At the r2SCAN level, NiRuCuSi (nickel ruthenium copper silicide) (F4̄3m) (remark: metallic, and in good metals electrons carry most of the heat) shows a B/G of 2.97, a longitudinal speed of sound of 6.23 km s⁻¹, a transverse elastic wave velocity vt of 3.01 km s⁻¹, a mean sound velocity vm of 3.38 km s⁻¹, a Debye temperature θD of 444 K and a minimum lattice thermal conductivity κ_min of 1.3 W/mK.
At the r2SCAN+U level, FeGe₂LiO₆ (C2/c) shows an electron effective mass at 26° from [101] of 24 mₑ.
At the r2SCAN level, Cs₂O₈PdS₂ (P1̄) shows a minimum S–O interatomic distance of 1.45 Å, a minimum Pd–O interatomic distance of 2.02 Å and a minimum Cs–O interatomic distance of 3.02 Å.
At the r2SCAN level, BaCu₄SnP₂ (barium copper tin phosphide) (P4/mmm) shows a small-sphere absorption in water over the 400–700 nm range of 21 μm²/μm³ and a small-sphere absorption in water over the 700–1350 nm range of 8.7 μm²/μm³.
At the r2SCAN+rVV10 level, TlS (R-3m) shows a N(EF) of 0.066 per eV per atom.
According to r2SCAN+U, B₂O₆PuSr (R3̄) has a depth of the opposite-spin VBM below the overall VBM of 0.63 eV and a conduction band edge splitting ΔEc between spin channels of 1.03 eV.
At the r2SCAN level, FrCuF₄ (francium copper fluoride) (P4/mbm) shows a CBM effective mass of 2.30 mₑ.
According to r2SCAN+rVV10, Rb₃MnSc₃S₈ (rubidium manganese scandium sulfide) (R3̄m) has a minimum Mn–S interatomic distance of 2.43 Å, a minimum Sc–S interatomic distance of 2.57 Å and a minimum Rb–S interatomic distance of 3.24 Å.